Computed values

breakdown of CCHCHCC already adsorbed on rhodium (100) into CCHCHC* and adsorbed C by harmonic transition-state theory on r²SCAN+rVV10//rev-vdW-DF2 (remark: the same calculation in rev-vdW-DF2 missed its lab check on barriers) -> log10 of the forward rate constant in s⁻¹ (200 °C) 4.2, log10 of the forward rate constant in s⁻¹ (300 °C) 5.6, log10 of the forward rate constant in s⁻¹ (400 °C) 6.6, log10 of the backward rate constant in s⁻¹ (300 °C, per site at unit coverages) -5.5
Mo(CH2CHCH2)4(a) → Mo(CH2CHCH2)3(CH2CHCH)(a) + H(a) on the Mo(110) surface with a preadsorbed oxygen density of 11.4 atoms/nm², in-plane cell area 1.75 nm² by harmonic transition-state theory on optB88-vdW//rev-vdW-DF2 (remark: the same calculation in rev-vdW-DF2 missed its lab check on clean surfaces' barriers; the layer has a lower arrangement that the search missed; the layer rearranges into a higher form than its reference, and a lower one may exist; a lower path may have been missed; may be too fast, as any rise to the separated fragments isn't counted) -> log10 of the forward rate constant in s⁻¹ (200 °C) -1.4, log10 of the forward rate constant in s⁻¹ (300 °C) 1.2, log10 of the forward rate constant in s⁻¹ (400 °C) 3.0, log10 of the reaction probability per collision from the gas (300 °C, if the layer doesn't block it) -5.7